First-principles data

Task: estimate the SevenNet-0 (machine-learned potential) result for Ba2AlTaO6 (space group Fm-3m).
Answer: enthalpy of formation -3.0 eV per atom

Q: What does RPA@PBEsol give for Ti3SiO (space group Pm-3m, #221) (remark: doubtful: it includes the strain energy of another functional's geometry)?
A: The enthalpy of formation is -1.2 eV per atom.

Q: What does AM05 give for the niobium selenide Nb3Se (space group Pm-3n, #223)?
A: The enthalpy of formation is -0.2 eV per atom.

Q: What does r²SCAN+D3(BJ) give for C4H5BrIN3 (space group P-1)?
A: The enthalpy of formation is -0.2 eV per atom.

Q: What does r²SCAN+rVV10 give for InB4N2As3 (space group R3m)?
A: The enthalpy of formation is 0.1 eV per atom.

Task: estimate the vdW-DF-cx result for the calcium silver arsenide CaAgAs2 (space group P4/nmm, #129).
Answer: enthalpy of formation -0.5 eV per atom

Q: What does r2SCAN give for the Mn-Pd-Li compound MnPd2Li (space group Fm-3m, #225)?
A: The enthalpy of formation is -0.5 eV per atom.

Q: What does r2SCAN give for CuSr2TeO6 (space group I4/m, #87)?
A: The enthalpy of formation is -2.1 eV per atom.

Q: What does TM give for the Ag-Au-In-Bi compound AgAu2InBi2 (space group P-4m2, #115)?
A: The enthalpy of formation is 0.0 eV per atom.

Task: estimate the r2SCAN result for PuPt2 (space group Fd-3m).
Answer: enthalpy of formation -1.0 eV per atom
As measured, it has a formation enthalpy of -190 kJ/mol (298 K, Knudsen effusion mass spectrometry).

Task: estimate the PBEsol result for MoCo2Pt (space group I4/mmm).
Answer: enthalpy of formation 0.0 eV per atom

Task: estimate the r²SCAN+D3(BJ)-ATM result for C6F4Br2 (space group P21/c).
Answer: enthalpy of formation -0.7 eV per atom

Q: What does PBEsol give for the thallium cadmium chromium fluoride TlCdCrF6 (space group P312, #149)?
A: The enthalpy of formation is -2.3 eV per atom.

Task: estimate the MACE-MPA-0 (machine-learned potential) result for Sr2Pb2SiGe (space group Imma).
Answer: enthalpy of formation -0.2 eV per atom

Q: What does PBEsol give for Sr4SSe3 (space group Cmmm, #65)?
A: The enthalpy of formation is -2.1 eV per atom.

Task: estimate the PBEsol result for the tantalum cadmium nitride Ta3CdN (space group Cmcm, #63).
Answer: enthalpy of formation -0.4 eV per atom

Task: estimate the PET-OMat-S (machine-learned potential) result for the Rh-Cu-Al compound Rh2CuAl4 (space group I4/mmm, #139).
Answer: enthalpy of formation -0.4 eV per atom

Q: What does N12 give for the Ta-Nb-Ir compound TaNb5Ir2 (space group P-4m2, #115)?
A: The enthalpy of formation is -0.4 eV per atom.

Q: What does AM05 give for Sc2In2GaN5 (space group R3m) (remark: doubtful: it includes the strain energy of another functional's geometry)?
A: The enthalpy of formation is -0.7 eV per atom.

Q: What does PBEsol give for the Sc-Co-Ni compound Sc6CoNi (space group Pmmm, #47)?
A: The enthalpy of formation is -0.2 eV per atom.

Task: estimate the r²SCAN+D3(BJ) result for the strontium cadmium germanide SrCd4Ge3 (space group P4/mmm, #123).
Answer: enthalpy of formation -0.2 eV per atom

Q: What does PET-MAD-S 1.6 (machine-learned potential) give for NaRbPo (space group P4/nmm, #129)?
A: The enthalpy of formation is -1.1 eV per atom.

Task: estimate the PET-MAD-S 1.6 (machine-learned potential) result for NaHgS (space group C2/m).
Answer: enthalpy of formation -0.8 eV per atom

Q: What does HSE06 give for the Nb-Ni-Ru compound Nb8Ni3Ru (space group C2/m, #12)?
A: The enthalpy of formation is -0.1 eV per atom.